First-principles data

PET-OMAD-S (machine-learned potential) gives monoclinic Ba3Pb2Ge7 (C2/m) a K0 of 38 GPa. DFT-PBE gives Na3In (Fm-3m) a K0 of 14 GPa. PET-MAD-S 1.6 (machine-learned potential) gives orthorhombic Rb2CdI3Cl (Immm) a K0 of 16 GPa. DFT-PBEsol gives TiTaSi2 (P-6m2) a K0 of 170 GPa. PET-MAD-S 1.6 (machine-learned potential) gives rhombohedral WMoB4 (R3m) a K0 of 255 GPa. MACE-MPA-0 (machine-learned potential) gives orthorhombic Zn5S2Se2Te (Imm2) a K0 of 56 GPa. MACE-MPA-0 (machine-learned potential) predicts that monoclinic Fe4NiPd3B8 (Cm) has a K0 of 192 GPa. DFT-PBE predicts that Zn2SnSiO6 (Cm) has a K0 of 79 GPa. DFT-PBE predicts that trigonal HfTi2N3 (P-3m1) has a K0 of 262 GPa. PET-MAD-S 1.6 (machine-learned potential) gives orthorhombic HfTa2Si6 (C222) a K0 of 159 GPa. MACE-MPA-0 (machine-learned potential) predicts that Mg2ZnHgSeTe3 (Aem2) has a K0 of 38 GPa. rigid-ion Morse (force field) gives Sr2ZrSnO6 (P4/mmm) a K0 of 167 GPa. bond-order (force field) predicts that tetragonal ZnCdTe2 (P-4m2) has a K0 of 45 GPa. MACE-MPA-0 (machine-learned potential) gives trigonal Ir2RhAl3 (P-3m1) a K0 of 240 GPa. PET-OMat-S (machine-learned potential) predicts that monoclinic TiSn3S4Te2Se2 (Cm) has a K0 of 28 GPa. SevenNet-0 (machine-learned potential) gives Mg3CdO4 (P3m1) a K0 of 103 GPa. PET-OMat-S+D3(BJ) (machine-learned potential) predicts that Mg2Hg2Se3S (Fmm2) has a K0 of 50 GPa. DFT-PBEsol predicts that Ag4AlGa3O8 (R-3m) has a K0 of 160 GPa. SevenNet-0+D3(BJ) (machine-learned potential) predicts that rhombohedral MgCdSnGeO6 (R3) has a K0 of 154 GPa. PET-OMat-S (machine-learned potential) gives Ga5As4Sb (Imm2) a K0 of 55 GPa. MACE-MPA-0 (machine-learned potential) gives tetragonal TiMoN (I-4m2) a K0 of 201 GPa. DFT-PBEsol predicts that orthorhombic Mg4AsBrCl4 (Amm2) has a K0 of 32 GPa. PET-OMAD-S (machine-learned potential) predicts that monoclinic InGa3AlP2As3 (Cm) has a K0 of 67 GPa. DFT-r2SCAN gives trigonal ZrTiVN3 (P3m1) a K0 of 283 GPa. PET-MAD-S 1.6 (machine-learned potential) gives rhombohedral LN (R3c) a K0 of 108 GPa. Experiment gives it a bulk modulus of 112 GPa. DFT-PBE gives Sr (Fm-3m) a K0 of 12 GPa. Measurements on it find a bulk modulus of 12 GPa (fcc). DFT-PBEsol predicts that rhombohedral NaLiNb2O6 (R3) has a K0 of 83 GPa. SevenNet-l3i5+D3(BJ) (machine-learned potential) predicts that monoclinic Hf3Zr2S10 (C2/m) has a K0 of 44 GPa. DFT-PBE gives Pb2TiSnO6 (I4mm) a K0 of 66 GPa. DFT-PBEsol gives Hf3N4 (I-43d) a K0 of 138 GPa. In the lab, Hf3N4 (cubic (c-Hf3N4), I-43d) shows a bulk modulus of 227 GPa. DFT-PBE gives orthorhombic TaNbN2 (Pmc21) a K0 of 211 GPa. r2SCAN+rVV10 predicts that monoclinic Be3ZnSTeSe2 (Cm) has a K0 of 75 GPa.